1. WCo8 (001) surface in I4/mmm, No. 139, 5.2 Å film: PBEsol E_vac − EF 4.9 eV
2. CrNi9Cu2 in P4/mmm, No. 123, neutral Ni-on-Cr antisite defect (Ni_Cr), 48-atom cell: r²SCAN (remark: doubtful) M_tot per cell 26.84 μB
3. Ti3AuC in Pm-3m, No. 221: HSE06 DOS within ~0.4 eV of EF 0.320 states/eV per atom
4. Ta2NbAl2, (100)-oriented film, about 14 Å thick (on the ordered crystal's own axes): optB88-vdW E_vac − EF 4.1 eV
5. LaAg3Sb2 in P-3m1, No. 164, neutral native La interstitial (La_i), 36-atom cell, from the pure elements: PBEsol formation energy 3.5 eV
6. Hf3Zr2S4Se6 in Cm, sheet, 2 layers: r2SCAN+D3(BJ) direction-averaged hole mass mh (harmonic mean) 0.222 mₑ
7. Cd4FeOSe4 in I-4, No. 82: TPSS magnetization M 0.4 Bohr magnetons per atom
8. LaPSe in Pnma, (010) surface, 11.6 Å film: TASK computed band gap 0.0 eV
9. WMo in Amm2, (010) surface, 6.7 Å film: r2SCAN+SOC surface energy γ 3.4 J m-2
10. Ti3Fe2Al in P4/mmm, No. 123: PET-OMat-S (machine-learned potential) (remark: without LO-TO splitting) highest phonon wavenumber at q = 0 (without LO–TO splitting) 339 cm^-1
11. CsTiSeS2 (100) surface in P-1, No. 2, 21.5 Å film: HSE06 valence band maximum below the vacuum level 5.5 eV
12. Fe2Pd8Al (100) surface in C2/m, No. 12, 19.8 Å film: GAM computed band gap 0.0 eV